Calculated properties

| Compound | Space group | Functional | Calculated energy gap [eV] |
|---|---|---|---|
| Ag4SnSb | C2/m | HSE06 | 0.0 |